First-principles data

FeB-type TiSi in Pnma, at 7.5 GPa
functional: PBEsol
cell volume per atom: 13.9 A^3/atom